First-principles data

Q: What does r2SCAN give for the F-decorated V_As near the interface between Al₂O₃ and cation-terminated In₀.₅Ga₀.₅As(001) (distance into In₀.₅Ga₀.₅As from interface 1: 4.9 Å (upper cation-terminated (001) face of In₀.₅Ga₀.₅As, Al₂O₃ overlayer)) (remark: one site in one model; includes a wider rearrangement of the stack; not checked against measurements)?
A: The passivation reaction energy relative to F₂ molecules, with the Fermi level at In₀.₅Ga₀.₅As midgap (negative if exothermic) is -4.04 eV and the passivation reaction energy (negative if exothermic) from HF, releasing 1/2 H₂, Fermi level at mid-gap of In₀.₅Ga₀.₅As is -1.22 eV.

Q: What does HSE06 give for DB_Si (Si2O back-bond configuration) with added F near the HfSiO₄/Si(001) interface (0.6 Å deep in Si, interface 2, bottom Si(001)/HfSiO₄ interface) (remark: one site in one model; the site was built around H, so may be tight; a lower structure may be missing; not checked against measurements)?
A: The defect passivation energy with chemical potentials set by F₂ molecules (Fermi energy at Si midgap, negative if exothermic) is -5.18 eV and the reaction energy for passivation by HF with release of 1/2 H₂ (EF at Si mid-gap, negative = exothermic) is -2.27 eV.

Task: estimate the HISS result for an O vacancy with added 2 F near the interface of SiO2 on relaxed Si0.25Ge0.75(001) (0.0 Å deep in a-SiO₂, measured from interface 1) (remark: one site in one model; not checked against measurements).
Answer: passivation reaction energy relative to F₂ molecules, with the Fermi level at Si₀.₂₅Ge₀.₇₅ midgap (negative if exothermic) -8.63 eV and passivation reaction energy (negative if exothermic) from 2 HF, releasing H2 (Fermi level at mid-gap of Si0.25Ge0.75) -2.55 eV

Q: What does HISS give for a Si dangling bond (backed by three O) with added F near the interface of SiO2 on Si0.75Ge0.25(001) strained to Si (3.6 Å deep in a-SiO₂, measured from interface 2) (remark: one site in one model; the site was built around H, so may be tight; a lower structure may be missing; not checked against measurements)?
A: The passivation reaction energy relative to F₂ molecules, with the Fermi level at Si₀.₇₅Ge₀.₂₅ midgap (negative if exothermic) is -6.44 eV and the passivation reaction energy (negative if exothermic) from HF, releasing 1/2 H₂, Fermi level at mid-gap of Si₀.₇₅Ge₀.₂₅ is -3.40 eV.

Q: What does r2SCAN give for a Ge dangling bond (backed by two Si and one Ge) with added F near the interface of SiO2 on relaxed Si0.5Ge0.5(001) (1.4 Å into the Si0.5Ge0.5 from interface 1) (remark: one site in one model; the site was built around H, so may be tight; a lower structure may be missing; not checked against measurements)?
A: The passivation reaction energy relative to F₂ molecules, with the Fermi level at Si₀.₅Ge₀.₅ midgap (negative if exothermic) is -3.86 eV and the passivation reaction energy (negative if exothermic) from HF, releasing 1/2 H₂, Fermi level at mid-gap of Si₀.₅Ge₀.₅ is -1.04 eV.